monoclinic Ga4AlIn5P4Sb6 (Cm) by PET-OMat-S (machine-learned potential) → Hill shear modulus 27.20 GPa, Young's modulus E in the Hill approximation 68.63 GPa, highest Γ-point phonon frequency of the simulation cell 328.5 cm^-1, enthalpy of mixing ΔH_mix from the R3m end members Ga2Al3P2Sb3 and Ga2In3P2Sb3 -0.817 meV per atom, polycrystalline Poisson's ratio ν (Hill average) 0.262, Vickers hardness (empirical model) 4.107 GPa
monoclinic ScInLa2Se6 (Pm) by PBEsol+D3(BJ)-ATM (remark: doubtful: it includes the strain energy of another functional's geometry) → enthalpy of mixing ΔH_mix from the P21/m end members ScLaSe3 and InLaSe3 19.5 meV per atom
tetragonal In4PAsSb2 (P-4m2), Sn-on-Sb substitution, 1/8 substitution by PBEsol (remark: doubtful) → M_tot per cell 0.248 μ_B, largest single-site spin moment (m_max) 0.047 μ_B
monoclinic GeSi13C2 (Cm), neutral vacant Si site (site 4 of 10), 32 atoms/cell by HSE06 (remark: doubtful: a label or description may not fit the structure that was computed) → average DOS within approximately ±0.4 eV of the Fermi level 0.092 states/eV per atom
CaScZnGa (F-43m), (110) surface, 9.7 Å film by PBEsol → average DOS within approximately ±0.2 eV of the Fermi level 0.761 states/eV per atom
tetragonal Mn4RhCo3 (100) (I4/mmm), 4.0 Å thick film by PET-OMat-S (machine-learned potential) → surface energy σ 2.32 J/m2
rhombohedral Pd2Te3 (R-3c), I-on-Te substitution, 1/18 substitution by MS-PBEl → average DOS within approximately ±0.4 eV of the Fermi level 0.511 states/eV per atom
monoclinic Hf4ZrSe10 (C2/m), 2D form, 1-layer-thick film by r²SCAN+D3(BJ)-ATM → ionization potential 5.87 eV
tetragonal HfPt2Si2 (100) (I4/mmm), 7.9 Å thick film by HSE06 → average DOS within approximately ±0.2 eV of the Fermi level 0.318 states/eV per atom
orthorhombic Bi2Al4O9 (Pbam), Co-on-Al substitution (6-fold site), 1/8 substitution by PBEsol → ΔE_sub 5.36 eV
monoclinic Ba3Sc2Bi4 (C2/m), neutral Sc-on-Bi antisite defect (3-fold site), relative to the pure elements, supercell of 27 atoms by r²SCAN+rVV10 (remark: doubtful: it includes the strain energy of another functional's geometry) → defect formation energy 3.80 eV
orthorhombic MnFe2 (001) (Fmmm), 6.0 Å thick film by r2SCAN (remark: doubtful: it includes the strain energy of another functional's geometry) → surface energy σ 2.74 J/m2
Ba2SrLaRuZnO8 (Amm2) by HSE06 → average Ba nearest-neighbor distance 2.575 Å
monoclinic SrCuMnTe3 (010) (P21/m), 8.3 Å thick film by PBEsol+DMFT → maximum dynamically screened moment of a d shell in the paramagnetic state 4.006 μ_B, largest instantaneous d-electron local moment 4.100 μ_B
orthorhombic Mg2CoRhSi (Pmc21) by LDA → average DOS within approximately ±0.4 eV of the Fermi level 0.508 states/eV per atom
PdSnSe4 (P2/m) by rVV10 → K0 50 GPa